First-principles data

compound	space group	system	functional	remark	result	measured
La2SiO5	C2/c	+3% biaxial strain in the (001) plane, other dimensions held	HSE06	-	computed energy band gap 5.5 eV	La2SiO5 (P21/c): optical gap 4.94 eV (undoped, indirect Tauc plot, diffuse reflectance)
CaRuC	P4/nmm	-	r2SCAN	-	length of lattice vector a 3.754 angstrom; length of lattice vector c 8.104 angstrom; crystallographic density D_x 4.455 g/cm^3; average nearest-neighbor distance 2.393 angstrom; smallest first-neighbour distance of calcium 3.045 angstrom; maximum distance from Ca to its first-shell neighbors 3.263 angstrom	-
CoNiCu	P4/nmm	-	r2SCAN	-	enthalpy of formation 0.0 eV per atom	-
stibnite (antimony trisulfide)	-	+0.75% (100) biaxial strain	HSE06+D3(BJ)	-	computed energy band gap 1.8 eV	unstrained Sb2S3 (Pnma): band gap 1.62 eV
molybdenum trisulfide	P-421m	-	M06-SX	-	computed energy band gap 0.0 eV	-
C8H10N2	P21/c	pressure: 2 GPa	r²SCAN+D3(BJ)	-	length of lattice vector a 6.257 angstrom; b-axis length 6.468 angstrom; length of lattice vector c 8.408 angstrom; crystallographic density D_x 1.446 g/cm^3; average nearest-neighbor distance 1.103 angstrom; smallest first-neighbour distance of carbon 1.089 angstrom	-
V2CrIr9	P4/mmm	-	r2SCAN	-	enthalpy of formation -0.4 eV per atom	-
Au4InSn2Sb	I4/mmm	-	WC	doubtful: it includes the strain energy of another functional's geometry	enthalpy of formation 0.0 eV per atom	-